DFT results

We ran r²SCAN on a sheet of SnSSe in C2/m (3 layers) and found that its E_vac − E_CBM is 5.28 eV.
When the Pd_Li defect in LiAgO in P-42m (substitution level 1/8) is calculated with PBE, the cell parameter a is 4.518 Å, the unit-cell edge length c is 8.976 Å, the mean dopant–neighbour distance over the 2 closest atoms is 2.038 Å and the atomic volume change ΔΩ/Ω_0 is 1.760 %.
We ran PET-OMat-S (machine-learned potential) on a neutral Te vacancy (site 3 of 6) in a sheet of ScBiSb2Te6 (20-atom cell, from the pure elements) and found that its defect formation enthalpy ΔH_f is 2.04 eV.
We ran MACE-MPA-0 (machine-learned potential) on the I_Te defect in ordered PbTe0.5S0.5 in P4/mmm (substitution level 1/8) and found that its substitution energy E_sub is 0.19 eV.
When FeCo2 in P-3m1 is calculated with rSCAN, the average DOS within approximately ±0.2 eV of the Fermi level is 0.706 states/eV per atom, the ⟨v_F⟩ is 4.236 10⁵ m/s, the spin polarization near the Fermi level is -61.98 % and the maximum spin magnetic moment on a single atom is 2.841 μB.
We ran PBEsol on the (0001) surface of hcp Cu in P63/mmc (22.7 Å film) and found that its average DOS within approximately ±0.2 eV of the Fermi level is 0.339 states/eV per atom.
When unstrained Bi4Se3 (hexagonal axes, R-3m) is measured, a = 4.27, c = 40 Å (single crystal, X-ray diffraction). We ran PBE+D3(BJ) on laitakarite (Bi4Se3) (+0.8% biaxial strain in the (0001) plane) and found that its cell parameter a is 4.310 Å and its unit-cell edge length c is 39.03 Å.
When a Ba2ScTaS6(11-20) slab in R-3 (film 3.5 angstroms in thickness) is calculated with WC, the ionisation energy is 5.25 eV.
We ran PBEsol on a 2D sheet of H2Al2SO3 (remark: doubtful) and found that its ionisation energy is 2.82 eV.
We ran r²SCAN on TiTaCN in R3m and found that its average DOS within approximately ±0.4 eV of the Fermi level is 0.318 states/eV per atom.
When the As_Se defect in a sheet of ordered InSe0.5S0.5 (substitution level 1/8) is calculated with PBEsol, the ionisation energy is 5.82 eV.
When a Heusler Ni2MnSn(110) slab (film 4.2 angstroms in thickness) is calculated with PET-OMat-S (machine-learned potential), the specific surface energy is 1.25 J/m^2.
When the Co_Si× defect (next to 2 Co, 2 Ni and 6 Si) in CoNi3Si8 in Pmmm (24-site supercell) is calculated with PBE, the average DOS within approximately ±0.4 eV of the Fermi level is 0.384 states/eV per atom, the spin polarization near the Fermi level is -19.53 %, the cell spin magnetic moment is 1.532 μB and the maximum spin magnetic moment on a single atom is 1.161 μB.
We ran HSE06@PBE on a sheet of Sn2Ge2Se5S3 and found that its computed band-gap energy is 1.00 eV.
Experiment gives Bi2Te3 (R-3m) an electron affinity of 5.2 eV. When a 2D sheet of dibismuth tritelluride (Bi2Te3) in R-3m (2L) is calculated with HSE06@PBE, the E_vac − E_CBM is 4.23 eV.
We ran r²SCAN on the (10-10) surface of HfZr2N3 in P-3m1 (11.2 Å film) and found that its work function φ is 3.81 eV.